PET-OMAD-S (machine-learned potential) predicts that CN in F$\bar{4}$3m, cubic has an energy relative to the Pnnm structure of 1344 meV/atom.